{"compound": "BaSnSb₂", "space_group": "I4/mcm", "method": "r2SCAN+rVV10", "shear modulus [GPa]": 21, "Young modulus [GPa]": 53}
{"compound": "Sr₂Cu₂CoO₂S₂", "space_group": "I4/mmm", "method": "r2SCAN meta-GGA", "shear modulus [GPa]": 45, "Young modulus [GPa]": 115}
{"compound": "HfSe", "space_group": "P-6m2", "method": "r2SCAN meta-GGA", "shear modulus [GPa]": 83, "Young modulus [GPa]": 207}
{"compound": "Fe₇PtN₂", "space_group": "P4/mmm", "method": "r2SCAN meta-GGA", "shear modulus [GPa]": 41, "Young modulus [GPa]": 115}
{"compound": "ZrNb₃C₄", "space_group": "R-3m", "method": "r2SCAN+rVV10", "shear modulus [GPa]": 208, "Young modulus [GPa]": 506}
{"compound": "CsBiF₆", "space_group": "R-3", "method": "r2SCAN+rVV10", "shear modulus [GPa]": 8, "Young modulus [GPa]": 21}
{"compound": "Ag₁₈FeN₆Se₅O₁₈", "space_group": "P3", "method": "r2SCAN meta-GGA", "shear modulus [GPa]": 11, "Young modulus [GPa]": 32}
{"compound": "Ca19Ag8N7", "space_group": "Fm-3m", "method": "r2SCAN meta-GGA", "shear modulus [GPa]": 23, "Young modulus [GPa]": 59}